formula & space group & system & theory & remark & initial-state S 2p binding-energy shift from the perfect crystal (mean over 4 atoms 2.6 Å from the defect's centre) [eV] & initial-state Zn 2p binding-energy shift from the perfect crystal (mean over 12 atoms 3.8 Å from the defect's centre) [eV] \\
\hline
zinc-blende ZnS & F-43m & Na on Zn's site, charge -1 & r2SCAN meta-GGA & such values missed their lab check, which had only other elements & -1.13 & -0.45 \\